Simulation summary

* La₃SeS₂ [P3̄m1], neutral S vacancy (VS), relative to the pure elements, supercell of 24 atoms: AM05 (remark: doubtful: it includes the strain energy of another functional's geometry) formation energy 4.96 eV
* Sr₃Ag₂In₉ [C2/m], neutral In interstitial (Inᵢ), relative to the pure elements, supercell of 28 atoms: r²SCAN+D3(BJ) formation energy 1.56 eV
* NbWRuCo5 [Pmm2], neutral Co vacancy (site 2 of 5), 32-atom cell, from the pure elements: HSE06 (remark: doubtful: it includes the strain energy of another functional's geometry) formation energy 1.81 eV
* ordered Zr₀.₅Ti₀.₅TaSi₄ [Amm2], neutral Si vacancy (VSi) (next to 4 Si, 2 Ta and 2 Ti), relative to the pure elements, supercell of 36 atoms: r2SCAN formation energy 0.39 eV
* Sr₂NiCu [R3m], neutral Ni vacancy (VNi), relative to the pure elements, supercell of 28 atoms: r²SCAN+rVV10 formation energy 0.30 eV
* Ba₂LuInSe₅ [P2₁], neutral Lu-on-Ba antisite defect (LuBa) (site 2 of 2), relative to the pure elements, supercell of 36 atoms: r2SCAN formation energy 2.14 eV
* Ca₂AuO₂Br [R3̄m], neutral Au vacancy (VAu), relative to the pure elements, supercell of 24 atoms: LDA (remark: doubtful: it includes the strain energy of another functional's geometry) formation energy 2.37 eV
* NbPt₇ [C2/m], neutral H interstitial defect (Hᵢ), supercell size: 32 atoms, chemical potential limit: Pt-rich: r²SCAN+SOC (remark: doubtful: it includes the strain energy of another functional's geometry) formation energy 0.63 eV
* Zr₆NbMoC₈ [C2/m], neutral Zr vacancy (VZr) (site 2 of 3), relative to the pure elements, supercell of 48 atoms: r²SCAN+SOC (remark: doubtful: it includes the strain energy of another functional's geometry) formation energy 9.12 eV
* Nb₂VWC₃ [R3m], neutral C vacancy (Vac_C) (site 3 of 3), relative to the pure elements, supercell of 28 atoms: r²SCAN+SOC (remark: doubtful: it includes the strain energy of another functional's geometry) formation energy 2.74 eV
* PbCdSeTe [P1], neutral Pb-on-Se antisite defect (PbSe) (next to 1 Cd and 2 Pb), relative to the pure elements, supercell of 36 atoms: vdW-DF-C09 (remark: doubtful: it includes the strain energy of another functional's geometry) formation energy 1.67 eV
* FeNi₂ [P3̄m1], neutral Fe-on-Ni antisite defect (FeNi), supercell size: 27 atoms, chemical potential limit: Fe-rich: OFR2 (remark: doubtful: it includes the strain energy of another functional's geometry) formation energy 0.04 eV
* LaAg₂Zn [R3̄m], neutral Zn-on-La antisite defect (ZnLa), relative to the pure elements, supercell of 32 atoms: PBEsol formation energy 1.91 eV
* Pb₄SnS₄Se [C2/m], neutral Sn-on-Pb antisite defect (SnPb) (next to 6 S), relative to the pure elements, supercell of 30 atoms: SCAN+rVV10 (remark: doubtful: it includes the strain energy of another functional's geometry) formation energy 0.29 eV
* VRh₂Pt [Ama2], neutral Rh-on-vanadium antisite defect (Rh_V), relative to the pure elements, supercell of 32 atoms: vdW-DF3-opt2 (remark: doubtful: it includes the strain energy of another functional's geometry) formation energy 2.08 eV
* NiSe2V2O10 [P-1], neutral O vacancy (site 5 of 5), 30-atom cell, from the pure elements: PBEsol (remark: doubtful) formation energy 3.45 eV
* Ba₂SiSe₅ [Cm], neutral Se-on-Si antisite defect (SeSi), relative to the pure elements, supercell of 32 atoms: LDA (remark: doubtful: it includes the strain energy of another functional's geometry) formation energy 2.05 eV
* Ga₂Al₅As₄Sb₃ [R3m], neutral Al vacancy (VAl) (site 4 of 5), relative to the pure elements, supercell of 42 atoms: SevenNet-l3i5 (machine-learned potential) formation energy 2.47 eV
* SrAu₄Sn [F4̄3m], neutral Sn vacancy (VSn), relative to the pure elements, supercell of 24 atoms: vdW-DF3-opt1 (remark: doubtful: it includes the strain energy of another functional's geometry) formation energy 0.63 eV
* TiNbAu [P4/nmm], neutral Nb-on-Ti antisite defect (NbTi), relative to the pure elements, supercell of 24 atoms: HSE06 (remark: doubtful: it includes the strain energy of another functional's geometry) formation energy 0.42 eV
* Mo₄C₃ [R3m], neutral Mo vacancy (VMo) (site 1 of 4), supercell size: 28 atoms, chemical potential limit: Mo-rich: PBEsol formation energy 2.94 eV
* Sc3GaN [Pm-3m], neutral Ga-on-N antisite, 35-atom cell, from the pure elements: BEEF-vdW (remark: doubtful: it includes the strain energy of another functional's geometry) formation energy 7.88 eV
* Ta3NbCo8 [P-4m2], neutral Nb-on-Ta antisite (next to 12 Co and 4 Ta), 24-atom cell, from the pure elements: r²SCAN+rVV10 (remark: doubtful: it includes the strain energy of another functional's geometry) formation energy 0.09 eV
* Rh₃InPbS₂ [R3̄m], neutral Pb vacancy (VPb), relative to the pure elements, supercell of 28 atoms: HSE06 (remark: doubtful: it includes the strain energy of another functional's geometry) formation energy 3.00 eV